Computed values

In4P3As in P1, Pb incorporated on the In sublattice (Pb_In) (site 1 of 4), substitution level 1/16; LDA (remark: doubtful: it includes the strain energy of another functional's geometry); substitution energy: 1.28 eV
Cu2WS2Se2 in P2; PET-OMat-S+D3(BJ) (machine-learned potential); lowest optical phonon frequency at Γ (imaginary shown as negative): 78.47 cm⁻¹
Al5PAs3Sb in R3m, (11-20) face, film 4.1 angstroms in thickness; PBE; mean nearest-neighbor separation: 2.413 Å; film thickness t from the outermost nuclear positions: 3.077 Å; minimum interatomic distance: 2.307 Å
3R-MoSSe in R3m, sheet, 2 layers; PBE+D3(BJ) (remark: doubtful); E_vac − E_VBM: 5.86 eV
B2 LiMg in Pm-3m; MACE-MPA-0 (machine-learned potential); Hill shear modulus: 15.20 GPa; polycrystalline Young's modulus (Hill): 37.70 GPa; single-crystal elastic constant C11: 32.36 GPa; single-crystal elastic constant C12: 20.12 GPa; single-crystal elastic constant C44: 27.48 GPa; Hill-averaged Poisson ratio: 0.240
Zn2SeTe in P3m1; LDA; calculated minimum direct band gap: 0.360 eV [measured: ZnSe0.5Te0.5 (alloy, F-43m): band gap 2.3 eV]
β-InSe, free-standing 2D crystal, thickness of 3 layers; r2SCAN+D3(BJ)-ATM+SOC; cleaving energy: 0.22 J/m^2
CSi7 in P-4m2, neutral C-site vacancy (V_C), in the carbon-rich limit, using a cell of 32 atoms; PET-MAD-S 1.6 (machine-learned potential); energy of formation: 1.01 eV
Ga4TeSe2S in Cm; LDA; electron band mass: 0.12 mₑ
Rh in P6_3/mmc, neutral O interstitial defect (O_i), 36-atom supercell, elemental reference states; r2SCAN; energy of formation: 1.24 eV
Sc2In2Al3N7 in R3m, Si substituting for In (site 2 of 2), 16.7% Si; r2SCAN (remark: doubtful); calculated largest gap near E_F: 1.291 eV
NaCl-type TbSe, (1 1 0) face, film 4.1 angstroms in thickness; PBEsol; spin polarisation of the electronic states near the Fermi level: -83.44 %; largest atomic spin magnetic moment: 5.504 μB
3R-MoSe2 in R3m, free-standing 2D crystal, thickness of 5 layers; LDA (remark: doubtful); E_vac − E_VBM: 4.94 eV
theta-Al2Cu, (1 0 1) face, film 9.5 angstroms in thickness; PBEsol (remark: doubtful: it includes the strain energy of another functional's geometry); surface energy γ: 1.50 J/m^2
Hf2Ti3N5 in I4/mmm, neutral N-site vacancy (V_N) (next to 5 Hf and 1 Ti), 50-atom supercell, elemental reference states; r2SCAN (remark: doubtful); energy of formation: 3.53 eV
TaW3Se4Te4 in P3m1, neutral Se-site vacancy (V_Se) (site 3 of 4), supercell size: 36 atoms; LDA; density of states within about 0.4 eV of the Fermi energy: 0.370 states/eV per atom
NbWSe2Te2 in P-6m2, Sb incorporated on the W sublattice (Sb_W), substitution level 1/4; vdW-DF-C09 (remark: doubtful: it includes the strain energy of another functional's geometry); substitution energy: 2.65 eV
MgVPO6 in Cm; LDA (remark: doubtful: the cell and its end members may not have kept one structure); ΔH_mix relative to MgV2O6 (C2/m) and MgP2O6 (C2/m): 4.310 meV/atom
orthorhombic PtSi in Pnma, (0 1 0) face, film 7.3 angstroms in thickness; WC; density of states within about 0.2 eV of the Fermi energy: 0.398 states/eV per atom
GaAlN2 in P3m1, (11-20) face, film 9.4 angstroms in thickness; PBEsol; E_vac − E_VBM: 5.87 eV
BaFe2P2O8 in P-1, (1 0 0) face, film 8.1 angstroms in thickness; CHGNet 0.3.0 (machine-learned potential) (remark: doubtful); surface energy γ: 0.29 J/m^2
FeSb2 in Pnnm, (0 1 0) face, film 9.6 angstroms in thickness; WC (remark: doubtful: it includes the strain energy of another functional's geometry); surface energy γ: 1.26 J/m^2
GeSb2Se4 in R3m, free-standing 2D crystal, layer number N = 1; HSE06 (remark: doubtful); CBM depth below vacuum: 5.51 eV
C49 HfSi2 in Cmcm, (110) surface, 3.6 Å film; r2SCAN (remark: doubtful: it includes the strain energy of another functional's geometry); surface energy γ: 2.03 J/m^2